DFT results

When the reaction [C6H5N]H* + Y(MeCp)3 → [C6H5N]Y(MeCp)2* + MeCpH (Y(MeCp)3 = tris(methylcyclopentadienyl)yttrium) at a full inhibitor layer of aniline (bound by aniline → C6H6N* + ½ H2; 4.5 per nm²) on clean (100) surface of TiN (A = 1.78 nm² per cell) is calculated with rev-vdW-DF2//r²SCAN+rVV10 (remark: not checked against measurements; from a constrained structure, not a true saddle), the transition-state energy (relative to the separated reactants) is 5.21 eV and the activation barrier (from the adsorbed state) is 5.69 eV.